Simulation summary

- zircon-type lanthanum vanadate, H-on-O substitution, 12.5% H: HSE06 unit cell dimension a 7.447 angstrom, lattice parameter c 6.600 angstrom, average distance from the dopant atom to the nearest neighboring atom 1.712 angstrom, relative variation of the volume per atom 0.815 %
- fluorite-type cobalt disilicide (Fm-3m), Sb-on-Co substitution, 1 in 8: r2SCAN unit cell dimension a 5.440 angstrom, average bond length at the dopant site (8 nearest neighbors) 2.653 angstrom, relative variation of the volume per atom 7.247 %
- orthorhombic barium titanate, Cd-on-Ti substitution, 1 in 8: r2SCAN unit cell dimension a 4.033 angstrom, unit-cell edge length b 5.742 angstrom, lattice parameter c 5.762 angstrom, average bond length at the dopant site (6 nearest neighbors) 2.206 angstrom, relative variation of the volume per atom 2.469 %
- Ba3Zr2TaO9 (P-3m1): r2SCAN unit cell dimension a 5.893 angstrom, lattice parameter c 7.218 angstrom
- Fe₄CoGa₂ (R-3m): r2SCAN unit cell dimension a 4.098 angstrom, lattice parameter c 17.49 angstrom
- CdGa₄Bi₄S (R3m): r2SCAN unit cell dimension a 4.445 angstrom, lattice parameter c 53.94 angstrom, density 6.797 g cm⁻³, average nearest-neighbor distance ⟨d_NN⟩ 2.646 angstrom, closest atom–atom distance 2.328 angstrom
- 211 MAX phase Nb₂AlC, Cr-on-Al substitution, 1 in 8: r2SCAN unit cell dimension a 3.105 angstrom, lattice parameter c 14.01 angstrom, average bond length at the dopant site (12 nearest neighbors) 3.004 angstrom, relative variation of the volume per atom 0.432 %
- Ba2Rh (P-3m1): r2SCAN unit cell dimension a 4.505 angstrom, lattice parameter c 7.451 angstrom
- FeIr₃ (Pm-3m): PBEsol unit cell dimension a 3.746 angstrom; vs lab value: a = 3.792 Å (chengdeite)
- half-Heusler TiIrAs (F-43m), P-on-As substitution, 1 in 16: r2SCAN unit cell dimension a 5.893 angstrom, average bond length at the dopant site (4 nearest neighbors) 2.494 angstrom, relative variation of the volume per atom -0.414 %
- Sr₆GeO₈ (Fm-3m): r2SCAN unit cell dimension a 10.02 angstrom
- Na₂ZrTeO₆ (R-3): r2SCAN unit cell dimension a 5.521 angstrom, lattice parameter c 13.61 angstrom